Computed values

cobalt thorium chloride (CoThCl6) (space group P2/c) by r2SCAN+U+rVV10 => energy of formation -1.90 eV/atom